alpha-CuN<sub>3</sub>, on the r2SCAN structure by r2SCAN with independent particles and G0W0's gap → high-frequency relative permittivity 5.18